Calculated properties

compound, symmetry, method, ΔEf [eV/atom]
PtRuTa, I4mm, r2SCAN, -0.37
Li9SiSn2, Pm, r2SCAN, -0.36
HfNbRu2, Fm-3m, PBE, -0.46
Sc2Mn3Fe, Cmcm, r2SCAN, -0.07
double perovskite CoO6ReSr2, -, PBE, -2.07
Lu2MgO6Ti, Cm, r²SCANh, -3.56
LaYN2, R-3m, PBE, -1.45
LiMg5Mn2Se8, I-4m2, r2SCAN, -1.23